formula & system & functional & remark & result \\
\hline
m-hafnium(IV) oxide & La–Li defect pair (La_Hf–Liᵢ), charge +2, spin 1, about C1 symmetry, nucleus: O with 3 Hf at 2.11 to 2.26 Å, 1 O at 2.22 Å and 1 Li at 2.26 Å, 2.22 Å from the atom with the most spin & r²SCAN on HSE06 geometries & in a test radical the isotropic part was over 25% off the all-electron value & a_iso(¹⁷O) -39.3 MHz; ¹⁷O dipolar hyperfine coupling T (A∥ = a_iso + 2T) -32.3 MHz \\
α-aluminum(III) oxide & C–Mg defect pair (C_O–Mg_Al), charge -1, spin 1, about C1 symmetry, nucleus: O with 4 Al at 1.85 to 2.00 Å, 2.66 Å from the atom with the most spin & HSE & - & a_iso(¹⁷O) -10.1 MHz; ¹⁷O dipolar hyperfine coupling T (A∥ = a_iso + 2T) -3.62 MHz; CQ(¹⁷O) 2.65 MHz; asymmetry parameter η 0.33; ∫(ρ↑ − ρ↓) dV over the atom's Voronoi cell 0.043 electrons; net s-electron spin within the atom's projector augmented-wave sphere 0.003 electrons \\